Sc3InAl2N6 (Cm), +1.5% biaxial strain in the (001) plane; DFT (LDA) (remark: doubtful); mean electron mass: 0.49 m_e
Sn₅O₆ (P2₁/c), uniaxial strain ε = +2.4% along [001]; rev-vdW-DF2; mean electron mass: 0.66 m_e
Hf2ZrTiS8 (P-42m), at 5 GPa; GLLB-SC (remark: doubtful); mean electron mass: 0.72 m_e
Y₂ScInN₄ (R3m), (112̄0) biaxial strain, ε = +1.2%; DFT-PBEsol (remark: doubtful); mean electron mass: 0.35 m_e
GeSi₃O₈ (P3m1); DFT-PBEsol; mean electron mass: 0.58 m_e
GaAl₃As₄ (Pm), strained +2.25% in shear between [001] and [100]; PBEsol+D3(BJ); mean electron mass: 0.10 m_e
SrCaHf₂O₆ (Fm3̄m); DFT (r2SCAN); mean electron mass: 0.51 m_e
LiLaTi₂O₆ (I4̄2m), at 3 GPa; DFT-PBEsol (remark: doubtful); mean electron mass: 0.71 m_e
InGa₃Al₂N₆ (Pm), uniaxial strain ε = +1% along [010]; DFT-PBEsol; mean electron mass: 0.18 m_e
cubic perovskite BaTiO₃; DFT (r2SCAN); mean electron mass: 0.64 m_e; vs observed: BaTiO3 (P4mm): electron mass 6.5 m_e (n-type)
HgZnSn₂O₆ (R3); optB88-vdW; mean electron mass: 0.12 m_e
MgCdS₂ (R3m), (0001) biaxial strain, ε = -1%; DFT-PBE; mean electron mass: 0.20 m_e
Mg₆S₅Se (P3m1), (101̄0) biaxial strain, ε = -2%; DFT (LDA); mean electron mass: 0.23 m_e
ZrGeO₄ (I4̄m2); RPBE; mean electron mass: 0.65 m_e
BaSn₃O₄ (Cm), at 2 GPa; r2SCAN+rVV10; mean electron mass: 0.58 m_e
matlockite-type SrFCl (P4/nmm), +1.2% biaxial strain in the (001) plane; DFT (r2SCAN); mean electron mass: 0.54 m_e
α-NaS (P6̄2m), (0001) biaxial strain, ε = -2%; DFT (LDA); mean electron mass: 0.37 m_e
SnPN₃ (Amm2); PBE+D3(BJ) (remark: doubtful); mean electron mass: 0.53 m_e
CaF2 (Fm-3m); DFT-PBEsol; mean electron mass: 0.54 m_e
Na2H3CO4F (P21/m); DFT (r2SCAN); mean electron mass: 0.58 m_e
CaAl2HfO6 (R32); DFT-PBEsol; mean electron mass: 0.73 m_e
yavapaiite-type BaGeP₂O₈ (C2/m), uniaxial strain ε = -1% along [100]; DFT-PBEsol; mean electron mass: 0.63 m_e
CaMg₂Bi₂ (P3̄m1), (0001) biaxial strain, ε = +0.5%; DFT-PBE; mean electron mass: 0.04 m_e
MgZnTe₂ (P4̄m2); DFT-PBE; mean electron mass: 0.13 m_e